PBE+D3(BJ) predicts that a sheet of NbMoSe4 (Pmmn) (2 layers) has a cleavage energy of 0.6 J m-2.
PBE+D3(BJ) gives a 2D slab of tetradymite-type Sb₂SeTe₂ (number of layers: 3) a cleavage energy of 0.5 J m-2.